{"formula": "H transfer from adsorbed SiH3N(CH3)2 to the surface, leaving adsorbed SiH2N(CH3)2, on Si-terminated C54-TiSi2(111) already bearing 1.7 C6H6 per square nanometer", "case": "supercell area of 1.82 nm²", "xc": "RPBE//rev-vdW-DF2", "barrier height from the adsorbed reactant to the transition state [eV]": 0.07}
{"formula": "In-Ga-Zn oxide (amorphous, 1:1:4 metal atomic ratio)", "case": "H that isn't a hydroxyl's at an O vacancy holding one H (charge 0; with one electron trapped on metals)", "xc": "LAK on r2SCAN geometries", "remark": "not checked against measurements; a learned potential made the glass; such forms are almost never the stable ones; most sites may ionize in a larger cell; some sites have a separate and much higher structure than the next lower charge's", "⟨a_iso(¹H)⟩ over 11 sites [MHz]": 73, "minimum isotropic ¹H hyperfine coupling constant over 11 sites [MHz]": 5.0, "maximum isotropic hfc constant for ¹H (11 sites) [MHz]": 141, "1σ dispersion in the isotropic part of the ¹H hyperfine tensor over 11 sites [MHz]": 50, "¹H isotropic hfc, mean over 3 sites where it bonds to 1 In and 1 Zn [MHz]": 84, "isotropic ¹H hyperfine coupling, mean over the 3 sites where it's bonded to 2 Zn [MHz]": 81}
{"formula": "an O vacancy near the interface of amorphous HfO2 on amorphous SiO2 (model 2)", "case": "1.2 Å into the amorphous SiO2 from interface 1, total charge 0, reaction: Si-Si + H2O → Si-OH + H-Si", "xc": "r2SCAN + transition-state theory with a kT/h prefactor", "remark": "one path at one site in one model; not checked against measurements", "log₁₀ of the forward reaction rate (s⁻¹) including zero-point energy at 125 °C": -10.7, "log₁₀ of the forward reaction rate (s⁻¹) including zero-point energy at 400 °C": -0.8, "log10 kr (s⁻¹, ZPE-corrected, T = 125 °C)": -14.9, "log10 kr (s⁻¹, ZPE-corrected, T = 400 °C)": -3.3}
{"formula": "O4SiZr", "sg": "No. 141", "case": "N-for-O substitution next to an O-site vacancy, charge 0, spin 1/2, about Cs symmetry, nucleus: Zr with 6 O at 2.07 to 2.27 Å and 1 N at 2.12 Å, 3.06 Å from the atom with the most spin", "xc": "PBEsol on HSE06 geometries", "remark": "this charge is never the stable one; the isotropic part is numerically unsure by about 3 MHz; the isotropic part lacks core polarization", "⁹¹Zr isotropic hyperfine coupling constant [MHz]": 9.30}